{"compound": "FeCo2Pt", "space_group": "I-4m2", "method": "r2SCAN", "interband ε2 (3 eV)": 18, "interband ε2 (5 eV)": 6.8}
{"compound": "HfPdAuGa", "space_group": "F-43m", "method": "r2SCAN", "interband ε2 (3 eV)": 9.3, "interband ε2 (5 eV)": 13}
{"compound": "Sc2Zn16Sn", "space_group": "R3m", "method": "r2SCAN", "interband ε2 (0.5 eV)": 62, "interband ε2 (0.75 eV)": 54, "interband ε2 (1 eV)": 49, "interband ε2 (1.25 eV)": 39, "interband ε2 (1.5 eV)": 36, "interband ε2 (2 eV)": 34}
{"compound": "CaZn4", "space_group": "I4/mmm", "method": "r2SCAN", "interband ε2 (3 eV)": 8.8, "interband ε2 (5 eV)": 3.5}
{"compound": "Ag2Au4Al", "space_group": "Cmmm", "method": "r2SCAN", "interband ε2 (0.5 eV)": 84, "interband ε2 (0.75 eV)": 53, "interband ε2 (1 eV)": 45, "interband ε2 (1.25 eV)": 34, "interband ε2 (1.5 eV)": 21, "interband ε2 (2 eV)": 12}
{"compound": "Y2AuIn", "space_group": "Fm-3m", "method": "r2SCAN", "interband ε2 (0.5 eV)": 65, "interband ε2 (0.75 eV)": 21, "interband ε2 (1 eV)": 15, "interband ε2 (1.25 eV)": 18, "interband ε2 (1.5 eV)": 15, "interband ε2 (2 eV)": 14}
{"compound": "ScTaN2", "space_group": "R3m", "method": "r2SCAN", "interband ε2 (3 eV)": 12, "interband ε2 (5 eV)": 8.5}
{"compound": "Sc4Te3Se", "space_group": "Cmmm", "method": "r2SCAN", "interband ε2 (3 eV)": 4.3, "interband ε2 (5 eV)": 7.9}
{"compound": "YScNiZn", "space_group": "F-43m", "method": "r2SCAN", "interband ε2 (3 eV)": 6.6, "interband ε2 (5 eV)": 6.0}
{"compound": "Ba2Pt2InSn3", "space_group": "Cm", "method": "r2SCAN", "interband ε2 (0.5 eV)": 49, "interband ε2 (0.75 eV)": 32, "interband ε2 (1 eV)": 19, "interband ε2 (1.25 eV)": 16, "interband ε2 (1.5 eV)": 13, "interband ε2 (2 eV)": 13}
{"compound": "Ca2Ni4SnSi", "space_group": "P-3m1", "method": "r2SCAN", "interband ε2 (3 eV)": 6.0, "interband ε2 (5 eV)": 4.8}
{"compound": "Sr3Zn3Ga2", "space_group": "Cmcm", "method": "r2SCAN", "interband ε2 (3 eV)": 10, "interband ε2 (5 eV)": 3.8}
{"compound": "Mg2TiRh4Ge", "space_group": "P4/mmm", "method": "r2SCAN", "interband ε2 (0.5 eV)": 23, "interband ε2 (0.75 eV)": 26, "interband ε2 (1 eV)": 24, "interband ε2 (1.25 eV)": 25, "interband ε2 (1.5 eV)": 21, "interband ε2 (2 eV)": 21}
{"compound": "TiWSi", "space_group": "Pnma", "method": "r2SCAN", "interband ε2 (0.5 eV)": 67, "interband ε2 (0.75 eV)": 39, "interband ε2 (1 eV)": 32, "interband ε2 (1.25 eV)": 28, "interband ε2 (1.5 eV)": 24, "interband ε2 (2 eV)": 24}
{"compound": "Sc3Ru", "space_group": "Pnma", "method": "r2SCAN", "interband ε2 (0.5 eV)": 70, "interband ε2 (0.75 eV)": 53, "interband ε2 (1 eV)": 36, "interband ε2 (1.25 eV)": 26, "interband ε2 (1.5 eV)": 24, "interband ε2 (2 eV)": 18}
{"compound": "Y4AuTeSe2", "space_group": "P2/m", "method": "r²SCAN+rVV10", "interband ε2 (3 eV)": 4.5, "interband ε2 (5 eV)": 7.5}